Q: What does DFT (r2SCAN) give for a Li-on-Ni substitution in ZnNiIrNb (I-4m2, no. 119) (1 in every 8 substituted)?
A: The substitutional energy is 0.40 eV.

Q: What does DFT-PBEsol give for the Mo10W (100) surface (C2/m, no. 12) (film 9.5 angstroms in thickness)?
A: The near-Fermi-level density of states (DOS, window half-width ≈ 0.2 eV) is 0.827 states/eV per atom.

Q: What does DFT-PBEsol give for AuAg3La4 (Pm, no. 6)?
A: The formation energy from the elements is -0.38 eV/atom.

Q: What does DFT (r2SCAN) give for Ga4Ni3RuY2 (P-4m2, no. 115)?
A: The a is 4.137 angstrom and the c-axis length is 9.580 angstrom.

Task: estimate the rVV10 result for a sheet of UO2F2 (R-3m) (1 layer).
Answer: conduction band minimum below the vacuum level 6.78 eV

Task: estimate the DFT (r2SCAN) result for Cu6NiPt (C2/m, no. 12).
Answer: near-Fermi-level density of states (DOS, window half-width ≈ 0.4 eV) 0.493 states/eV per atom

Task: estimate the DD-RSH-CAM result for a neutral Se vacancy in Pb2SnSe2Te (P-3m1) (24-atom cell).
Answer: computed gap between the highest occupied and lowest unoccupied levels 0.000 eV

Q: What does DFT (LDA) give for a neutral Cs vacancy in cubic CsCdCl3 (Pm-3m) (35-atom cell) (remark: doubtful)?
A: The total spin moment per cell is 0.000 μ_B and the largest local magnetic moment (spin contribution) is 0.000 μ_B.

Q: What does DFT (LDA) give for the FeLiCl4 (100) surface (I-4, no. 82) (film 8.4 angstroms in thickness)?
A: The conduction band minimum below the vacuum level is 6.33 eV.

Q: What does ωB97X give for Ca2CdO3 (P-3m1)?
A: The computed width of the largest electronic gap close to EF is 8.863 eV and the computed gap between the highest occupied and lowest unoccupied levels is 8.863 eV.

Q: What does r²SCAN+SOC give for neutral interstitial Al in AlZr3O (Cmcm, no. 63) (relative to the pure elements, supercell of 30 atoms)?
A: The ΔEf is 3.51 eV.

Q: What does BLYP give for Ir substituting for In in In2S3 (R-3c) (1 in 12) (remark: doubtful: it includes the strain energy of another functional's geometry)?
A: The substitutional energy is 0.75 eV.

Q: What does DFT (LDA) give for a neutral Ag-on-Ti antisite defect in TiInAg3Se4 (P-43m, no. 215) (relative to the pure elements, supercell of 36 atoms) (remark: doubtful: it includes the strain energy of another functional's geometry)?
A: The ΔEf is 4.77 eV.

Q: What does DFT-PBEsol give for a neutral Ca vacancy in Al5NiPdCa (Imm2, no. 44) (calculated in a cell of 32 atoms)?
A: The near-Fermi-level density of states (DOS, window half-width ≈ 0.4 eV) is 0.397 states/eV per atom.

Task: estimate the DFT-PBEsol result for a Pb-on-In substitution in antiperovskite InSc3N (Pm-3m, no. 221) (1 in every 7 substituted).
Answer: near-Fermi-level density of states (DOS, window half-width ≈ 0.4 eV) 0.478 states/eV per atom

Q: What does r²SCAN+rVV10 give for a Co-on-Ni substitution (site 2 of 4) in Ni9Si2Sb (P4/mmm, no. 123) (11.1% Co doping)?
A: The near-Fermi-level density of states (DOS, window half-width ≈ 0.4 eV) is 0.672 states/eV per atom.